Calculated properties

Formula & Space group & Functional & Bulk modulus [GPa] \\
\hline
Ga$_{4}$N$_{3}$P & #8 & PBEsol & 142 \\
BaRh$_{2}$Si & #166 & PBEsol & 72 \\
Y$_{2}$Ni$_{3}$P$_{4}$ & #115 & PET-OMat-S (machine-learned potential) & 131 \\
Mo$_{4}$RhPt$_{3}$ & #38 & PBEsol & 305 \\
Ca$_{3}$MgPNI$_{2}$ & #6 & PBEsol & 44 \\
PtNiGa & P63/mmc & PBEsol & 216 \\
Pb$_{2}$TiSiO$_{6}$ & #123 & MACE-MPA-0 (machine-learned potential) & 179 \\
La$_{3}$ZnCdSn$_{2}$ & #44 & MACE-MPA-0 (machine-learned potential) & 48 \\
Li$_{3}$Nb$_{3}$Fe$_{2}$OsSn$_{3}$ & #44 & MACE-MPA-0 (machine-learned potential) & 163 \\
Zr$_{3}$TaN & #221 & LDA & 175 \\
HfTiNb$_{2}$Ge$_{2}$ & #107 & PET-MAD-S 1.6 (machine-learned potential) & 136 \\
CsAgSnCl$_{6}$ & #149 & LDA & 19 \\
TaW$_{2}$Mo & #12 & PBEsol & 285 \\
Ge$_{8}$S$_{3}$SeTe$_{4}$ & #166 & PBEsol & 62 \\
AlSnTe$_{3}$ & #162 & LDA & 28 \\
ZrTiPd & #129 & MACE-MPA-0 (machine-learned potential) & 123 \\